Q: What does RPBE give for the (001) surface of W2MoReC4 in Pmm2?
A: The adsorption energy of whole N2 in RPBE is -0.50 eV.

Task: estimate the r2SCAN+rVV10 result for a (10-10) slab of Ba3YTe2Se3 in P63/mcm.
Answer: surface energy 0.53 J/m2

Q: What does r2SCAN give for the (11-22) surface of Pd2BiTe in P-6m2?
A: The work function is 4.42 eV.

Task: estimate the r2SCAN result for a (102) slab of Pt5Si2 in I4/mcm.
Answer: surface energy 1.64 J/m2

Task: estimate the r2SCAN result for EuOs2P2 in I4/mmm.
Answer: largest atomic moment 6.79 μB, magnetisation 0.90 T, size of the spin polarisation at Fermi level 35 % and lead of parallel spins over the best other order 10 meV per magnetic atom

Q: What does PBE0 give for CsCaZrF7 in Cmcm?
A: The volume is 17.2 Å³/atom.

Q: What does HSE06, with the vacuum from r2SCAN+rVV10 give for the (001) surface of BaCdI4 in P4/nbm?
A: The ionisation energy by HSE06 is 6.73 eV and the electron affinity by HSE06 at the most stable face is 3.08 eV.

Q: What does the free ion's multiplets give for LaEuAsSe in P4/mmm?
A: The free f ion's effective moment at 300 K is 7.9 μB.